First-principles data

According to RPBE, B at the Σ11 (113)[1-10] symmetric tilt grain boundary in fcc Rh (1.19 solute atoms per nm²) (remark: the same calculation in r2SCAN missed its lab check) has a most negative segregation energy among the sites, from the most stable site in bulk Rh (negative = attractive) of -0.76 eV.